{"formula": "amorphous HfO2 with 6.7 OH groups/nm²", "case": "Hf atom (in C12H33HfN4; bonded to 4 N, and to 2 O of the surface) of reacted Hf(NEtMe)4 (turned into C12H33HfN4 (with H from the slab, on O)), at a coverage of 0.42/nm²", "xc": "r²SCAN ΔSCF on r²SCAN+rVV10 geometries", "remark": "its lab check passed, but had no case like this; one small patch, and a learned potential made the glass; other products may be lower; less sure for a transition metal in a compound", "core-level Hf 4f7/2 binding-energy shift (relative to the substrate's own line) [eV]": -0.82, "initial-state part of the Hf 4f7/2 shift (relative to the substrate's own line) [eV]": -0.87, "final-state (screening) part of the Hf 4f7/2 shift (relative to the substrate's own line) [eV]": 0.05}